formula, case, functional, result
"ZnO (wurtzite), Mg content 50% of cation sites", "(0001) film at -1% biaxial strain, one quasi-random Zn24Mg24O48 cell", r2SCAN+rVV10, average Bader charge of Zn 1.27 e; average Bader charge of Mg 1.73 e; average Bader charge of O -1.50 e
wurtzite ZnO with Be on 25% of the cation sites, "(0001) film at -2% biaxial strain, one quasi-random Zn36Be12O48 cell", r2SCAN+rVV10, average Bader charge of Zn 1.28 e; average Bader charge of Be 1.76 e; average Bader charge of O -1.40 e
rock salt ZnO with Cd on 33.3% of the cation sites, "stress-free, one quasi-random Zn32Cd16O48 cell", r2SCAN+rVV10, average Bader charge of Zn 1.32 e; average Bader charge of Cd 1.26 e; average Bader charge of O -1.30 e
"layered hexagonal Zn0.67Mg0.33O, held flat, with Sn substituted on 2.08% of cation sites and 2.08% of cation sites left vacant for charge compensation", "stress-free, one quasi-random Zn30Mg16SnO48 cell", r2SCAN+rVV10, average Bader charge of Zn 1.30 e; average Bader charge of Mg 1.74 e; average Bader charge of Sn 2.46 e; average Bader charge of O -1.45 e
"ZnO (wurtzite), Sr content 4.17% of cation sites", "stress-free, one quasi-random Zn46Sr2O48 cell", r2SCAN+rVV10, average Bader charge of Zn 1.28 e; average Bader charge of Sr 1.55 e; average Bader charge of O -1.30 e
"titanium-doped rocksalt Zn0.67Mg0.33O, dopant site fraction 2.08%, compensating cation-vacancy site fraction 2.08%", "stress-free, one quasi-random Zn30Mg16TiO48 cell", r2SCAN+rVV10, average Bader charge of Zn 1.33 e; average Bader charge of Mg 1.75 e; average Bader charge of Ti 2.32 e; average Bader charge of O -1.46 e
"ZnO with dual cation substitution by Li (4.17%) and Ga (4.17%) in the layered-hexagonal (h-BN-type) phase, layers held planar", "stress-free, one quasi-random Zn44Li2Ga2O48 cell", r2SCAN+rVV10, average Bader charge of Zn 1.31 e; average Bader charge of Li 0.90 e; average Bader charge of Ga 1.94 e; average Bader charge of O -1.32 e
wurtzite-structure ZnO containing 25 at.% lithium and 25 at.% gallium relative to total cations, "stress-free, one quasi-random Zn24Li12Ga12O48 cell", r2SCAN+rVV10, average Bader charge of Zn 1.28 e; average Bader charge of Li 0.89 e; average Bader charge of Ga 1.90 e; average Bader charge of O -1.34 e
"ZnO (wurtzite), Be content 25% of cation sites", "stress-free, one quasi-random Zn36Be12O48 cell", r2SCAN+rVV10, average Bader charge of Zn 1.28 e; average Bader charge of Be 1.76 e; average Bader charge of O -1.41 e
"ZnO (wurtzite), Cd content 25% of cation sites", "stress-free, one quasi-random Zn36Cd12O48 cell", r2SCAN+rVV10, average Bader charge of Zn 1.29 e; average Bader charge of Cd 1.21 e; average Bader charge of O -1.27 e
"ZnO (wurtzite), Be content 33.3% of cation sites", "stress-free, one quasi-random Zn32Be16O48 cell", r2SCAN+rVV10, average Bader charge of Zn 1.29 e; average Bader charge of Be 1.76 e; average Bader charge of O -1.45 e
layered hexagonal (held flat) ZnO with Mg on 33.3% of the cation sites, "clamped to the wurtzite phase's (0001) plane at +1% biaxial strain, one quasi-random Zn32Mg16O48 cell", r2SCAN+rVV10, average Bader charge of Zn 1.30 e; average Bader charge of Mg 1.74 e; average Bader charge of O -1.44 e